Calculated properties

r2SCAN+rVV10 run on AuF5 in #15 finished: bulk modulus B = 26 GPa
r2SCAN+rVV10 run on Ge9As2Te9 in #160 finished: ΔE_f = -0.05 eV per atom
r²SCAN run on Ca3TeO6 in #148 finished: theoretical lowest direct bandgap = 4.13 eV
r2SCAN+rVV10 run on Sr2LaCl7 in #11 finished: ΔE_f = -2.83 eV per atom
r²SCAN run on Sr3YCo2O8 in #38 finished: mean atomic volume = 12.5 Å3/atom
r²SCAN run on TiNi6Ga in P4/mmm (remark: the magnetic order is undecided) finished: magnetization M = 0.07 μB per atom
r²SCAN run on Gd2Mn2C3 in #12 finished: ΔE_f = -0.29 eV per atom
r²SCAN run on Sr2AuAs in #225 finished: mean atomic volume = 27.5 Å3/atom
DD-r2SCANH run on thortveitite-type Mg2P2O7 finished: difference between the lowest direct and fundamental band gaps (E_dir − E_g) in DD-r2SCANH = 0.27 eV
r2SCANh run on KLiZnCl4 in #23 finished: magnetization M = 0.00 μB per atom
r2SCAN+U run on Li4Mn3O8 in #166 finished: ΔE_f = -2.09 eV per atom
r²SCAN run on MnTlAs in #139 finished: ΔE_f = -0.29 eV per atom